## a shorted capacitor of polar (Pca21) Hf0.5Zr0.5O2 (001) between Mo(110) electrodes, 8 cation planes thick, ordered alloy, bcc Mo strained to fit the film, abrupt single-domain model, polarization counted from cubic fluorite, with Ti in place of the metal of the electrode's first plane at its top interface, polarized toward the top interface, at the interface that the polarization points toward
r²SCAN+rVV10 results
remark: not checked against measurements; the film reconstructed here
areal density of contacts between hafnium in the film and titanium in the electrode: 12.6 per nm²
minimum distance between Hf in the film and Ti in the electrode: 2.87 Å
average Hf(film)–Ti(electrode) bond length: 3.25 Å